## MnGe (manganese monogermanide) (P2₁3, No. 198)
DFT-HSE06 results
net magnetic moment: 1.89 μB per atom
experimental value: saturation moment per atom 0.95 μB (B20, in a saturating field, 5 K, approximate; field-induced technical saturation above about 13 T, helimagnet, magnetization curves)

## Al₃OsMn₂ (P4/mmm, No. 123)
DFT (LDA) results
net magnetic moment: 0.67 μB per atom

## PdPtFeV (I4̄m2, No. 119)
PBEsol+SOC results
remark: doubtful
net magnetic moment: 0.36 μB per atom

## Ni2PbO4 (Fd-3m)
DFT-r2SCAN results
net magnetic moment: 0.57 μB per atom

## MoV₂TaO₆ (R3, No. 146), under 7.5 GPa pressure
DFT-r2SCAN results
remark: doubtful
net magnetic moment: 0.30 μB per atom

## SnCoCa (P4/nmm, No. 129)
DFT (LDA) results
net magnetic moment: 0.14 μB per atom

## MnCo2Sn3 (Cmmm), -1% biaxial strain in the (100) plane
DFT (LDA) results
net magnetic moment: 0.57 μB per atom

## Ni₂Pt (Cmcm, No. 63)
r²SCAN+rVV10 results
net magnetic moment: 0.65 μB per atom

## 1T-VTe2 (P-3m1)
r²SCAN+rVV10 results
net magnetic moment: 0.42 μB per atom

## AgTmTe₂ (P4̄2₁m, No. 113)
MGGAC results
net magnetic moment: 0.49 μB per atom

## VZrTaO6 (P42nm), on the lattice of VRuTaO6
DFT-HSE06 results
net magnetic moment: 0.22 μB per atom

## Pt₅PdCo₂ (I4/mmm, No. 139), +2.4% uniaxial deformation along [001]
DFT-r2SCAN results
net magnetic moment: 0.77 μB per atom

## NiPt₂Mg (Cmmm, No. 65)
mBEEF results
net magnetic moment: 0.28 μB per atom

## PdFe₄V (F4̄3m, No. 216)
DFT-r2SCAN results
remark: doubtful
net magnetic moment: 1.36 μB per atom

## FeLiO₆Cl (P312, No. 149)
PBE0 results
net magnetic moment: 0.22 μB per atom

## Ga₂Co₃Sr (P6/mmm, No. 191)
PBEsol+SOC results
net magnetic moment: 0.36 μB per atom

## Ba2RuInO6 (Fm-3m), +0.5% biaxial strain in the (111) plane
B1WC results
remark: not the ground state
net magnetic moment: 0.30 μB per atom

## ErAgS₂ (R3̄m, No. 166)
HSEsol results
net magnetic moment: 0.75 μB per atom

## Mn5Al2 (R-3m)
DFT (LDA) results
net magnetic moment: 0.06 μB per atom

## NiCoSi₂ (P4mm, No. 99), lattice parameters set to PtNiSi₂ values
DFT-PBEsol results
net magnetic moment: 0.05 μB per atom

## AuTi₃N (Pm3̄m, No. 221)
r²SCAN+D3(BJ)-ATM results
net magnetic moment: 0.21 μB per atom

## RuLiF₆ (P312, No. 149), +2% (112̄0) biaxial strain
DFT-PBEsol results
net magnetic moment: 0.38 μB per atom

## Ni₇Co (Fm3̄m, No. 225), lattice parameters set to CoIr₇ values
HISS results
net magnetic moment: 1.18 μB per atom

## NdCsS₂ (P6₃/mmc, No. 194), under 3 GPa pressure
PBEsol+SOC results
net magnetic moment: 0.74 μB per atom

## NiYGe (P6₃/mmc, No. 194), lattice parameters set to YNiSi values
DFT-r2SCAN results
net magnetic moment: 0.00 μB per atom

## Au₃Mn₂Mg (P4/mmm, No. 123)
DFT-r2SCAN results
remark: not the ground state
net magnetic moment: 1.45 μB per atom

## FeGe₂ (iron digermanide) (I4/mcm, No. 140)
DFT (LDA) results
net magnetic moment: 0.36 μB per atom

## Sc₂MnO (R3m, No. 160)
DFT-HSE06 results
net magnetic moment: 0.60 μB per atom

## Ti3Ir2CoAl3 (P-62m)
PBEsol+SOC results
net magnetic moment: 0.04 μB per atom

## BeCuF4 (P21/c)
AM05+SOC results
net magnetic moment: 0.17 μB per atom

## Zn₄Ni₂Mn (R3̄m, No. 166)
DFT (LDA) results
net magnetic moment: 0.51 μB per atom

## GaMnInF₆ (P312, No. 149), -1.5% (0001) biaxial strain
mTASK results
net magnetic moment: 0.56 μB per atom